Computed values

According to DFT (PBE), LaFeAl2O6 in Fm-3m (remark: not the ground state; doubtful: it includes the strain energy of another functional's geometry) has a formation energy per atom of -2.34 eV atom⁻¹.

At the AM05 level, PtNiSi2 in Pmn21 (ε_biax = +0.8% in the (100) plane) shows a DOS near E_F (about ±0.2 eV) of 0.306 states/eV per atom.